DFT results

KAlTiO4 in P31c, #159 by r2SCAN => valence-band separation Ev1 − Ev2 0.00 eV
Ca2Pd6Bi in C2/m, #12 by r2SCAN => NN Pd–Bi separation 2.65 Å, NN Ca–Pd separation 3.00 Å